Simulation summary

PET-OMat-S (machine-learned potential) predicts that ZrTi5N6 (space group C2/m) has a lowest optical phonon at the zone centre (negative if imaginary) of 147.8 cm⁻¹.

DFT-PBE predicts that tetragonal La2CoO4 (space group I4/mmm) (-2% biaxial strain in the (110) plane) has a net magnetic moment of 0.22 μB per atom.

EAM (force field) predicts that Fe2CoNi (space group #10) has a lowest optical phonon at the zone centre (negative if imaginary) of 111.8 cm⁻¹.

PET-MAD-S 1.6 (machine-learned potential) predicts that Ta4Nb4As3P5 (space group #6) (-0.8% axial strain in the [100] direction) has a volume of 16.4 Å³ per atom.